TaC (Fm-3m), vacancy-mediated migration of Ru, on the Ta sublattice, in a pair with one Ta vacancy by optB86b-vdW on r2SCAN geometries (remark: not checked against measurements) -> solute–vacancy binding energy (positive = attractive) 0.23 eV
Si(100)-(2×1), with one H on each dimer atom, Si2Cl6 adsorbed, 1.18 nm² cell by optB88-vdW//r2SCAN+rVV10 (remark: not checked against measurements) -> ΔE_ads for the molecularly adsorbed state (negative = stable) -0.65 eV